1. rutile TiO2, (110) film strained 50% of the way to the lattice of RuO2, space group Cmm2: r²SCAN+rVV10 (remark: not checked against measurements) energy of the strained cell relative to the stress-free cell 26.2 meV per formula unit, average in-plane normal stress (positive in tension) 3.2 GPa, in-plane film strain due to the basal lattice mismatch (positive if tensile) -1.29 %, in-plane strain ε∥ applied via c (> 0 for tension) 2.63 %
2. rutile-structured TiO2 with Ti-site Ge substitution (1 in 8 f.u.), coherent (110) epilayer on RuO2 substrate, SG Cm: GGA-PBEsol (remark: not checked against measurements; for one orientation of the dopants) energy of the strained cell relative to the stress-free cell 89.0 meV per formula unit, average in-plane normal stress (positive in tension) 6.3 GPa, in-plane film strain due to the basal lattice mismatch (positive if tensile) -2.40 %, in-plane strain ε∥ applied via c (> 0 for tension) 5.36 %
3. rutile TiO2, epitaxial (101) film with 25% of the coherent strain on WO2, space group P1: GGA-PBEsol (remark: not checked against measurements; its symmetry isn't settled) energy of the strained cell relative to the stress-free cell 8.6 meV per formula unit, average in-plane normal stress (positive in tension) 3.6 GPa, in-plane film strain due to the basal lattice mismatch (positive if tensile) 1.62 %, in-plane strain ε∥ applied via c (> 0 for tension) -1.45 %
4. Al-substituted rutile TiO2 with interstitial hydrogen (8-f.u. supercell, 1 Al_Ti, 1 H_i), most energetically favorable configuration examined, (110) film with 0% biaxial misfit strain, symmetry P1: GGA-PBEsol (remark: not checked against measurements) energy of the strained cell relative to the stress-free cell 0.0 meV per formula unit, average in-plane normal stress (positive in tension) 0.0 GPa